Simulation summary

BaRu2As2, (101) film, about 8 Å thick (on the ordered crystal's own axes), with Sb for the outermost As; DFT (PBEsol); N(E) within ~0.2 eV of E_F: 1.020 states/eV per atom
Mg2CdZn2Se5 [R3m], (11-20) surface, 6.2 Å film; DFT (PBEsol); VBM depth below vacuum: 5.73 eV